According to optB88-vdW, orthorhombic Ni2Pd3PtSi3 [Amm2] (+2% uniaxial deformation along [001], cell otherwise fixed) has a DOS near E_F (about ±0.2 eV) of 0.216 states/eV per atom.